DFT results

With r2SCAN, we obtain for Na₅NbO₅ (C2/c) a lattice thermal conductivity along a at 300 K by the Boltzmann equation in r2SCAN of 3.62 W/(m K), a lattice thermal conductivity along b at 300 K by the Boltzmann equation in r2SCAN of 2.77 W/(m K), a lattice thermal conductivity along c at 300 K by the Boltzmann equation in r2SCAN of 3.08 W/(m K), a free path beyond which half of the heat is carried at 300 K by the Boltzmann equation in r2SCAN of 17.0 nm, a mean lattice thermal conductivity with one isotope of each element at 300 K by the Boltzmann equation in r2SCAN of 3.21 W/(m K) and a share of the heat-carrying phonons' scattering that is by four-phonon collisions at 300 K by the Boltzmann equation in r2SCAN of 8.0 %. Calculations on ordered In₀.₇₅Ga₀.₂₅Sb (P-43m) with r²SCAN+rVV10 yield a lattice thermal conductivity along a at 300 K by the Boltzmann equation in r2SCAN of 11.78 W/(m K), a lattice thermal conductivity along b at 300 K by the Boltzmann equation in r2SCAN of 11.78 W/(m K), a lattice thermal conductivity along c at 300 K by the Boltzmann equation in r2SCAN of 11.78 W/(m K), a free path beyond which half of the heat is carried at 300 K by the Boltzmann equation in r2SCAN of 192.2 nm, a mean lattice thermal conductivity with one isotope of each element at 300 K by the Boltzmann equation in r2SCAN of 11.84 W/(m K) and a share of the heat-carrying phonons' scattering that is by four-phonon collisions at 300 K by the Boltzmann equation in r2SCAN of 19.9 %.